Calculated properties

As for Si in plane 4 (site 6, with 4 Si as neighbours) at a contact of amorphous Ti0.50Si0.50 on Si, wide sample 6 by HSE06 + SOC → segregation energy from the bulk -0.555 eV, shift of the electron barrier -0.416 eV
selenium incorporated in the film on the silicon site surrounded by 8 titanium and 1 silicon atoms (site 8) in sample 7 of silicon contacted with amorphous Ti$_{0.50}$Si$_{0.50}$ by PET-MAD (a learned potential, unrelaxed) → segregation energy from the bulk -1.54 eV
B_Si at the a-Zr$_{0.50}$Si$_{0.50}$/Si contact (plane 3, site 1, 4 Si neighbours, sample 4) by r2SCAN (VASP, relaxed) → segregation energy from the bulk -0.946 eV, shift of the electron barrier 0.350 eV, volume added by the dopant -13.6 Å³
Al-for-Si substitution at plane 5, site 3 (4-fold coordinated by Si) in wide sample 3 of the a-Ti$_{0.50}$Si$_{0.50}$-on-Si contact by PET-MAD (a learned potential, unrelaxed) → segregation energy from the bulk -0.1 eV
Al for Ge in the film (site 5, with 2 Ti, 2 Ge and 2 Si as neighbours) at a contact of amorphous Ti0.50(Si,Ge)0.50 on Si0.5Ge0.5, sample 11 by PET-MAD (a learned potential, unrelaxed) → segregation energy from the bulk -0.269 eV
Sn_Si defect coordinated to 2 Ti and 4 Si at site 4 in plane 2 of Si/a-Ti$_{0.50}$Si$_{0.50}$ junction sample 9 by HSE06 + SOC → segregation energy from the bulk -0.573 eV, shift of the electron barrier 0.189 eV
In_Si defect coordinated to 1 Ti and 4 Si at site 4 in plane 3 of Si/a-Ti$_{0.50}$Si$_{0.50}$ junction sample 23 by r2SCAN (VASP, relaxed, spin orbit: False) → segregation energy from the bulk -0.816 eV, shift of the electron barrier 0.283 eV, volume added by the dopant 7.95 Å³
Ga_Si defect coordinated to 4 Ti and 4 Si at site 4 in plane 1 of Si/a-Ti$_{0.50}$Si$_{0.50}$ junction sample 3 by HSE06 + SOC → segregation energy from the bulk -1.41 eV, shift of the electron barrier 0.0347 eV
Ga replacing Si in atomic layer 2 of the interface between amorphous Ti$_{0.50}$(Si,Ge)0.50 and Si$_{0.5}$Ge$_{0.5}$ (site 3, coordinated to 2 Ge and 2 Si, wide sample 6) by r2SCAN (VASP, relaxed) → segregation energy from the bulk -0.277 eV, shift of the electron barrier 0.186 eV, volume added by the dopant 0.0848 Å³
Si$_{0.5}$Ge$_{0.5}$ contacted by an amorphous Ti$_{0.50}$(Si,Ge)0.50 film containing carbon on germanium site 5 (adjacent to 4 Ti, 1 Ge and 1 Si, sample 5) by r2SCAN (VASP, relaxed) → segregation energy from the bulk -0.934 eV, shift of the electron barrier 0.0139 eV, volume added by the dopant -1.85 Å³
In-doped a-Ti$_{0.62}$(Si,Ge)0.38/Si$_{0.5}$Ge$_{0.5}$ contact (sample 3, dopant on Ge site 3 in plane 1, next to 3 Ti, 1 Ge and 2 Si) by PET-MAD (a learned potential, unrelaxed) → segregation energy from the bulk 0.181 eV
B_Si defect coordinated to 3 Co and 4 Si at site 2 in plane 1 of Si/a-Co$_{0.50}$Si$_{0.50}$ junction sample 1 by PET-MAD (a learned potential, unrelaxed) → segregation energy from the bulk 0.0824 eV
As_Si at the a-Pt$_{0.50}$Si$_{0.50}$/Si contact (plane 4, site 1, 4 Si neighbours, sample 3) by r2SCAN (VASP, relaxed, k points: 4, spin orbit: False) → segregation energy from the bulk -0.689 eV, shift of the electron barrier -0.937 eV, volume added by the dopant 1.83 Å³
wide sample 2 of the a-Ti$_{0.50}$(Si,Ge)0.50/Si$_{0.5}$Ge$_{0.5}$ contact stack with Se in place of Si in the film (site 19, coordination shell of 7 Ti, 1 Ge and 1 Si) by PET-MAD (a learned potential, unrelaxed) → segregation energy from the bulk -1.61 eV
C_Si defect coordinated to 4 Ti and 3 Si at site 3 in plane 1 of Si/a-Ti$_{0.50}$Si$_{0.50}$ junction sample 3 by PET-MAD (a learned potential, unrelaxed) → segregation energy from the bulk -0.212 eV
S impurity with 3 germanium and 2 silicon neighbors in a cavity of the amorphous Ti$_{0.50}$(Si,Ge)0.50 overlayer contacting the Si$_{0.5}$Ge$_{0.5}$ substrate (site 1 of sample 1) by PET-MAD (a learned potential, unrelaxed) → segregation energy from the bulk 1.18 eV
In_Si at the a-Ni$_{0.50}$Si$_{0.50}$/Si contact (plane 5, site 1, 4 Si neighbours, sample 4) by r2SCAN (VASP, relaxed, spin orbit: False) → segregation energy from the bulk -0.0242 eV, shift of the electron barrier 0.332 eV, volume added by the dopant 6.31 Å³
B for Ge in plane 1 (site 3, with 1 Ti, 2 Ge and 1 Si as neighbours) at a contact of amorphous Ti0.33(Si,Ge)0.67 on Si0.5Ge0.5, sample 2 by r2SCAN (our DFT code, unrelaxed) → segregation energy from the bulk 0.512 eV, shift of the electron barrier 0.213 eV
In_Si defect coordinated to 1 Hf and 4 Si at site 4 in plane 2 of Si/a-Hf$_{0.50}$Si$_{0.50}$ junction sample 4 by r2SCAN (VASP, relaxed, spin orbit: False) → segregation energy from the bulk -1.72 eV, shift of the electron barrier 0.171 eV, volume added by the dopant 8.30 Å³
Sb_Si defect coordinated to 2 Ti and 3 Si at site 2 in plane 2 of Si/a-Ti$_{0.50}$Si$_{0.50}$ junction sample 14 by r2SCAN (VASP, relaxed, spin orbit: False) → segregation energy from the bulk -0.643 eV, shift of the electron barrier -0.0365 eV, volume added by the dopant 20.9 Å³
C_Si defect coordinated to 1 Ni and 3 Si at site 3 in plane 1 of Si/a-Ni$_{0.50}$Si$_{0.50}$ junction sample 3 by r2SCAN (VASP, relaxed) → segregation energy from the bulk 0.476 eV, shift of the electron barrier -0.0115 eV, volume added by the dopant -14.8 Å³
Sn at film void site 2 (neighbors Mo ×1, Si ×7) in a-Mo$_{0.33}$Si$_{0.67}$/Si contact stack sample #3 by PET-MAD (a learned potential, unrelaxed) → segregation energy from the bulk 0.731 eV
Sb_Si defect coordinated to 2 Ge and 2 Si at site 1 in plane 5 of Si$_{0.5}$Ge$_{0.5}$/a-Ti$_{0.50}$(Si,Ge)0.50 junction sample 2 by r2SCAN (VASP, relaxed, spin orbit: False) → segregation energy from the bulk -0.288 eV, shift of the electron barrier -0.665 eV, volume added by the dopant 11.1 Å³
boron incorporated in the film on the silicon site surrounded by 6 titanium and 1 silicon atoms (site 13) in sample 8 of silicon contacted with amorphous Ti$_{0.50}$Si$_{0.50}$ by PET-MAD (a learned potential, unrelaxed) → segregation energy from the bulk -0.546 eV